## MoNiP (P-62m)
DFT (r2SCAN) results
E_f: -0.6 eV atom⁻¹

## CeGdAs (I4/mmm)
DFT (r2SCAN) results
E_f: -1.2 eV atom⁻¹

## monocarboaluminate (Ca4Al2(CO3)(OH)12·5H2O)
r2SCAN+rVV10 results
E_f: -1.8 eV atom⁻¹
experimental value: formation enthalpy = -8250 kJ/mol for Ca4Al2(CO3)(OH)12(H2O)5 (298 K)

## Ca2C2S (P4/nmm)
DFT (r2SCAN) results
E_f: -1.1 eV atom⁻¹

## Sc4Ru7SiAs5 (Amm2)
DFT (r2SCAN) results
E_f: -0.9 eV atom⁻¹

## CsCo2F7 (P4/mmm)
r2SCAN+U results
E_f: -2.4 eV atom⁻¹

## TlNiMn2O6 (Immm)
DFT (r2SCAN) results
E_f: -1.5 eV atom⁻¹

## CsMn2AsS (Cmcm)
DFT (PBE) results
E_f: -0.6 eV atom⁻¹

## CsMn3Br6 (I4/mmm)
r2SCAN+U+rVV10 results
E_f: -1.2 eV atom⁻¹

## BaVHO2 (Cmcm)
r2SCAN+U+rVV10 results
E_f: -2.1 eV atom⁻¹

## Ca2Ni3Si5 (Ibam)
DFT (r2SCAN) results
E_f: -0.6 eV atom⁻¹

## LaUSe2 (R-3m)
DFT (PBE) results
E_f: -1.5 eV atom⁻¹

## inverse spinel CoGa2O4 (Imma)
r2SCAN+U+rVV10 results
E_f: -1.9 eV atom⁻¹

## Tl3MnI5 (I4/mcm)
r2SCAN+U results
E_f: -0.8 eV atom⁻¹

## HoAu4 (P21/m)
DFT (PBE) results
E_f: -0.6 eV atom⁻¹

## CaAl2Si2-type BaCd2As2 (P-3m1)
DFT (r2SCAN) results
E_f: -0.8 eV atom⁻¹

## Tm2Ag5In (R-3m)
DFT (PBE) results
E_f: -0.3 eV atom⁻¹

## ScOCl (P4/nmm)
rev-vdW-DF2 results
E_f: -3.1 eV atom⁻¹
experimental value: ScOCl (Pmmn): formation enthalpy = -957.3 kJ/mol (298 K)

## ScTiFeSi2 (C2/m)
DFT (r2SCAN) results
E_f: -0.6 eV atom⁻¹

## Tl2PtS2 (Pbam)
r2SCAN+rVV10 results
E_f: -0.5 eV atom⁻¹

## NaSc(CO3)2 (R-3)
hybrid DFT (HSE06) results
E_f: -2.2 eV atom⁻¹

## Cs2Pb2O3 (I213)
r2SCAN+rVV10 results
E_f: -1.4 eV atom⁻¹

## NaLaOsN4 (P21)
DFT (r2SCAN) results
E_f: -0.5 eV atom⁻¹

## delafossite CuFeO2
PBE+U results
E_f: -1.2 eV atom⁻¹
experimental value: formation enthalpy = -127.3 kcal/mol (single crystal, 298 K)